First-principles data

r2SCAN+rVV10 on rescaled PBEsol geometries run on W (Im-3m), step along [0-11] (that of faces tilted towards (100)) on the (211) surface, unreconstructed, one layer high, from the vicinal (311) surface with terraces 7.3 Å wide (remark: such dipoles came out smaller than the few measured ones) finished: step dipole moment per period (positive if it lowers the work function) = 0.241 D
r2SCAN on HSE06 geometries run on monoclinic ZrO2 (P2_1/c), oxygen-site nitrogen paired with zirconium-site scandium (NO–ScZr), charge +1, spin 1/2, on the O site with 3 Zr at a mean 2.09 Å, about C1 symmetry, nucleus: O with 1 N at 1.38 Å, 1 Sc at 2.27 Å and 2 Zr at 2.28 Å, 1.38 Å from the atom with the most spin finished: quadrupole coupling eQVzz/h of ¹⁷O = -11.5 MHz, net spin on the atom (in its Voronoi cell) = 0.121 electrons
HSE run on Ni on W's site beside a vacancy of Se in free-standing monolayer 2H-WSe2 (remark: the spin is unsure; such sites, shapes and spins missed their lab check) finished: net spin moment (charge -2) = 2 μB
BEEF-vdW + harmonic transition-state theory on rescaled rev-vdW-DF2 geometries and vibrations run on outward hopping of atomic P at the Cu(100) facet, 1.7 P atoms/nm², from its most stable site 2.15 to 4.3 Å deep to that on the surface (remark: not checked against measurements; the saddle leads to a state with a displaced host atom) finished: log10 of the rate constant in s⁻¹ (200 °C) = 11.0, log10 of the rate constant in s⁻¹ (300 °C) = 11.4, log10 of the rate constant in s⁻¹ (400 °C) = 11.6
GGA-PBEsol run on Al (Fm-3m), kink in the B step (close-packed, with a triangular microfacet) on the (111) surface, unreconstructed, from the vicinal (9 11 5) surface with kinks 7.1 Å apart and terraces 8.2 Å wide, mean over the Al atoms with 9 neighbours within 3.41 Å finished: outward displacement from the bulk site (normal to the vicinal surface) = 0.00 Å, mean change in its bond lengths from the bulk = -0.6 %
r2SCAN+rVV10 run on BCl3 on AlN(10-10) with full OH coverage of the top Al atoms and full H coverage of the top N atoms (one per atom), coverage 1.08 per nm², intact (remark: not checked against measurements; the surface is metastable, as it has a lower form; a bond of the surface opens) finished: adsorption energy (negative if bound) = -1.62 eV
PBEsol ΔSCF on r2SCAN+rVV10 geometries run on α-cristobalite SiO2 (101) with silanol number α_OH = 4.9 nm⁻² (single silanols), C atom (in a molecule with no bond to the surface; bonded to H, 2 C and Ru; one of 5 alike) of intact adsorbed (2,4-dimethylpentadienyl)(ethylcyclopentadienyl)ruthenium, coverage 0.61 per nm² (remark: not checked against measurements) finished: core-level C 1s binding-energy shift (relative to C bonded to H, 2 C and Ru in gaseous Ru(EtCp)(dmpd), a mean over 5 such atoms) = 0.30 eV
CCSD(T)//ωB97X-D3(BJ) run on dissociative electron attachment to gas-phase PtBr2(CO)2 yielding PtBr(CO)2⁻ + Br (remark: not checked against measurements) finished: thermochemical threshold energy at 0 K = -0.35 eV
RPBE run on Mn_2 cluster on Ru(0001) fully covered with H occupying the fcc hollow sites, unreacted with the surface (remark: the same calculation in r2SCAN+rVV10 missed its lab check; rests on an intact structure that is metastable against reacting with the surface) finished: energy of the heaped or upright form less the flat-lying form = 1.14 eV
PBE0-D3(BJ)/SMD//B3LYP-D4 run on breaking of the Ti-O bond in a cluster model of TiO2, Ti(OH)3-OTi(OH)3, on reaction with F⁻ in the aqueous phase, 6 further explicit waters, etchant at 1 mol/L, an alternative to the lowest path found, a path on which the metal first binds the new group (remark: this method missed its lab check; the metal has fewer neighbors than in many solids, so may react far more easily than its film; the metal may hold too few waters; ωB97M-V's barriers on metals are below measured ones; forms with a further bridge, which can be much lower, were left out) finished: Gibbs energy barrier at 25 °C (largest rise from the reactants or any minimum reached first) = 41.3 kJ/mol
r²SCAN run on amorphous multicomponent oxide with In, Ga and Zn cations in a mole ratio of 3:1:2, H atom (of a hydroxyl; nearest O at 0.979 and 2.63 Å; its O has Ga at 1.90 Å (which has 4 O), Zn at 2.20 Å (4 O), In at 2.34 Å (6 O); H at 1.88 Å) at two interstitial H from a split H2 (charge 0; as one H on metal and a hydroxyl; the metals nearest to either H are Zn at 1.6 Å, Zn at 1.9 Å, Ga at 2.3 Å, Zn at 2.5 Å and In at 2.7 Å) (remark: such values missed their lab check, which had only other elements; a learned potential made the glass; includes a lasting rearrangement of the glass) finished: quadrupole coupling C_Q of ²H = 0.260 MHz, field-gradient asymmetry η = 0.03
HSE06 ΔSCF on r2SCAN geometries run on amorphous In-Ga oxide (In:Ga = 1:2), O atom (neighbours Ga at 1.85 Å (which has 4 O), Ga at 1.90 Å (5 O), In at 2.11 Å (5 O); 2.6 Å from the defect) at an O vacancy (charge +2; the missing O was bonded to 3 Ga; nearest metals Ga at 1.8 Å, Ga at 2.1 Å, Ga at 2.8 Å, In at 3.1 Å and Ga at 3.5 Å) (remark: not checked against measurements; a learned potential made the glass; without the cell's charged background, about 0.2 eV higher per unit of positive charge) finished: core-level O 1s binding-energy shift (relative to its element's mean in the defect-free film) = 0.27 eV
HSE06 (relaxed in HSE06) run on H at an interstitial site in low-density amorphous InGaZnO4, ρ = 5.53 g cm⁻³, mean over samples, Fermi level at the conduction band minimum, against ½H2 (remark: a learned potential made the glass; the activation energy is too high, to judge by measurements) finished: lowest formation energy plus long-range migration barrier (charge +1) = 0.38 eV
HSE run on Ge, substitutional gallium impurity paired with a substitutional sulfur impurity (GaGe–SGe), at the measured lattice, charge 0, spin 1/2, about C3v symmetry, nucleus: Ge with 4 Ge at 2.45 Å, 6.11 Å from the atom with the most spin, mean of 6 alike (remark: the cell is far too small for this state; sensitive to the k-mesh; the isotropic part lacks core polarization) finished: principal ⁷³Ge hyperfine value (smallest in size) = -17.3 MHz, principal ⁷³Ge hyperfine value (middle in size) = -17.5 MHz, principal ⁷³Ge hyperfine value (largest in size) = -18.7 MHz
r2SCAN+rVV10 run on unsupported (010) nanosheet comprising 2 cationic layers of orthorhombic Pca21-Hf0.5Zr0.5O2, polar axis c, Hf and Zr in alternate planes, with 2 H2O taken up on each face per 27 Å² cell (remark: not checked against measurements) finished: energy relative to the bulk monoclinic (P21/c) phase and free H2O at 0 K = -65.8 meV per cation
ωB97M-V//r2SCAN+rVV10 run on amorphous HfO2 with 6.7 OH/nm², reaction O-Hf(C5H5)(NMe2)2* + H2O → O-Hf(C5H5)(NMe2)(OH)* + HNMe2 (co-reactant's ligand exchange; following O-H* + HfCp(NMe2)3 → O-Hf(C5H5)(NMe2)2* + HNMe2; the grafted Hf is bonded to one O and one OH of the surface), 1.19 nm² cell (remark: r2SCAN+rVV10 missed its lab check on barriers; a higher saddle may lie on the way; one patch of a glass that a learned potential made; the barrier may be largely the molecule's release from another site) finished: activation barrier (from the adsorbed state) = 0.81 eV, transition-state energy (relative to the separated reactants) = -0.09 eV, reverse barrier (from the adsorbed products) = 1.57 eV